Simulation summary

Task: estimate the HSE result for O-site Se in baddeleyite (zirconia) (on the 4e site with 3 Zr + 1 O neighbours at a mean 2.21 Å).
Answer: distance from the Se atom to its nearest neighbour, Zr (charge 0) 2.48 Å and displacement of the Se atom from the lattice site (charge 0) 0.89 Å